First-principles data

- monoclinic ZnMgSe2 (space group Cm, #8): r2SCAN+rVV10 with HSE06 band edges p-type doping limit above the VBM -0.03 eV, n-type doping limit below the CBM -0.07 eV
- orthorhombic Cu2Lu(001) surface (space group Imma, #74), Lu termination above 2 Cu: DFT (r2SCAN) surface energy γ 1.67 J/m2
- tetragonal ScGeO(100) surface (space group P4/nmm, #129), ScGeO termination above ScGeO: DFT (r2SCAN) displacement of surface scandium atoms away from the middle of the slab -0.13 angstrom, displacement of surface germanium atoms away from the middle of the slab -0.13 angstrom, displacement of surface oxygen atoms away from the middle of the slab 0.03 angstrom
- orthorhombic UP2S7(111) surface (space group Fddd, #70), 2 S termination above S: r2SCAN+rVV10 isotropic part of the surface stress tensor (positive for tension) -0.2 N/m
- Cu2BeSnS4 (space group I-42m), Sb on Sn's site: r2SCAN with HSE06 band edges charge-state transition level (+1/0) referenced to the VBM 0.44 eV, charge-state transition level (+1/0) under the CBM 0.71 eV, charge-state transition level (0/-1) referenced to the VBM 0.87 eV, charge-state transition level (0/-1) under the CBM 0.29 eV
- monoclinic AlIn3N4 (space group Cm, #8): r2SCAN with HSE06 band edges p-type doping limit above the VBM 0.73 eV, n-type doping limit below the CBM -1.91 eV
- Sr13Al6Si8O (space group C2/m), (010) surface, ending in Sr13Al6Si8O over Sr13Al6Si8O: DFT (r2SCAN) surface energy γ 0.90 J/m2
- tetragonal CdBeSi2P4 (space group I-4, #82), phosphorus vacancy (VP): hybrid DFT (HSE06) charge-state transition level (+1/0) referenced to the VBM 0.67 eV, charge-state transition level (+1/0) under the CBM 1.38 eV, charge-state transition level (0/-1) referenced to the VBM 1.23 eV, charge-state transition level (0/-1) under the CBM 0.83 eV
- cubic PtFe7(211) surface (space group Im-3m, #229), 4 Fe termination above Fe3Pt: DFT (r2SCAN) electron work function 4.06 eV
- Zr0.75Ti0.25Si (space group Pnma), random alloy: DFT (r2SCAN) avg. NN spacing (Zr–Si) 2.77 angstrom, avg. NN spacing (Ti–Si) 2.72 angstrom
- rhombohedral ThRb8O6 (space group R-3, #148): r2SCAN+rVV10 volume per atom 22.0 A^3/atom
- orthorhombic LiZnPO4·H2O(010) surface (space group Pna2_1, #33), LiO2H termination above Zn: DFT (r2SCAN) calculated energy gap at the surface 4.38 eV
- CaMgPb (space group Pnma), (100) surface, ending in Ca over Mg: DFT (r2SCAN) surface energy γ 0.72 J/m2
- brannerite-type CuV2O6 (space group C2/m), (110) surface, ending in O over O and V: DFT (r2SCAN) isotropic part of the surface stress tensor (positive for tension) 1.4 N/m
- monoclinic RbSbO2(010) surface (space group C2/c, #15), Rb termination above Sb: DFT (r2SCAN) occupied surface-state energy referenced to the valence band top 0.12 eV, isotropic part of the surface stress tensor (positive for tension) 0.6 N/m
- tetragonal SrS2 (space group I4/mcm, #140), chlorine at the sulfur position (ClS), at the chemical potential limit most favorable to the defect: r2SCAN with HSE06 band edges (remark: further charges may be stable) defect formation enthalpy with the Fermi energy at midgap 1.18 eV